compound; system; method; remark; computed average energy of the lowest minority-spin dopant band in the gap above the VB edge [eV]; computed bottom of the lowest-lying minority-spin impurity band within the bandgap, relative to the VBM [eV]; computed top of the lowest minority-spin impurity-derived gap band above Ev [eV]; filling fraction of the lowest-lying minority-spin impurity band within the gap [%]; PDOS weight on Cd of the lowest minority-spin in-gap impurity state [%]; proportion of the lowest in-gap impurity band localised on the neighbours of Cd (minority spin) [%]
4H-SiC (P63mc) with Cd on 1.56% of the C sites (7.6×10²⁰ cm⁻³); periodic array of neutral dopants, site beside 4 Si (hexagonal), at the undoped r2SCAN lattice, site symmetry 3m, no spin-orbit coupling; TASK on r2SCAN geometries; not checked against measurements; 1.92; 1.83; 1.97; 100; 29; 29